Crystal  System  Theory  Result
the transition state of the gas-phase ligand exchange HfI4 + TiCl4 → HfClI3 + TiCl3I  singlet path, step 1 of 2  ωB97X-D3(BJ)  distance between the Hf and I atoms whose bond is broken in the reaction 2.66 Å; Mayer bond order (MBO) of the Hf–I bond cleaved during the reaction 1.19; distance between the Ti and Cl atoms whose bond is broken in the reaction 2.18 Å; Mayer bond order (MBO) of the Ti–Cl bond cleaved during the reaction 1.05; Hf–Cl distance (bond formed in the reaction) 3.37 Å; hafnium-chlorine bond order from Mayer analysis for the bond that the reaction forms 0.11
gas-phase protonolysis TS for HfI$_4$ + CH$_3$SH → Hf(CH$_3$S)I$_3$ + HI  singlet path  ωB97X-D3(BJ)  interatomic distance R(Hf-I) of the cleaving bond 3.09 Å; Mayer bond order of the scissile hafnium–iodine bond 0.45; interatomic distance R(H-S) of the cleaving bond 2.07 Å; Mayer bond order of the scissile hydrogen–sulfur bond 0.14; forming Hf–S bond length 2.45 Å; MBO of the forming Hf–S bond 0.94